First-principles data

crystal; space group; theory; remark; top zone-centre optical mode [cm-1]
Ta2VFe3; P63/mmc; GGA-PBEsol; without LO-TO splitting; 337
SmNi4Sn2; I4/mcm, No. 140; MACE-MPA-0 (machine-learned potential); without LO-TO splitting; 240
Sc2SnN; P63/mmc; GGA-PBEsol; without LO-TO splitting; 488
Ti4NbCo5; P4/mmm; r²SCAN; "doubtful; without LO-TO splitting"; 329
D022 MoNi3; -; EAM (force field); without LO-TO splitting; 292
Hf5Ru4Zn; P4/mmm; MACE-MPA-0 (machine-learned potential); without LO-TO splitting; 197
YScAl2N4; R3m, No. 160; PET-OMat-S (machine-learned potential); without LO-TO splitting; 687
CaRhGeSi2; I4mm, No. 107; GGA-PBEsol; without LO-TO splitting; 377
MgScCu2Ga2; P-3m1, No. 164; GGA-PBEsol; without LO-TO splitting; 303
MgY2Ag; P4/mmm, No. 123; GGA-PBEsol; without LO-TO splitting; 229
TiWP2; P-3m1, No. 164; SevenNet-l3i5 (machine-learned potential); without LO-TO splitting; 398
MgCdZn2Se4; Cm, No. 8; GGA-PBEsol; without LO-TO splitting; 289
Ag2SnSe3; Fdd2, No. 43; MACE-MPA-0 (machine-learned potential); without LO-TO splitting; 212
V4AuC2S; P-6m2, No. 187; GGA-PBEsol; without LO-TO splitting; 706
V3Cr2Al2; R-3m, No. 166; MACE-MPA-0 (machine-learned potential); without LO-TO splitting; 382
YTlGeBr6; P312, No. 149; PET-OMat-S (machine-learned potential); without LO-TO splitting; 190